Calculated properties

Task: estimate the r2SCAN result for the (001) surface of TiSbTe (Immm) (12.9 Å film).
Answer: near-Fermi-level density of states (DOS, window half-width ≈ 0.2 eV) 0.638 states/eV per atom